Within DFT-PBEsol, V6IrNi (space group Pm-3) is found to have a lowest optical phonon at the zone centre (negative if imaginary) of 142.0 cm⁻¹, an electron-phonon coupling constant λ of 0.499 and an electrons' mean free path at 300 K of 2.627 nm.

In4GaP5 (space group I-4) (-3% uniaxial strain along [100]) was studied in DFT-r2SCAN, where its energy relative to the unstrained cell equals 5.188 meV/atom and its uniaxial stress, positive in tension equals -2.188 GPa.